Simulation summary

- MgCd2Cl6, atomically thin sheet: PBEsol+D3 E_vac − E_VBM 8.04 eV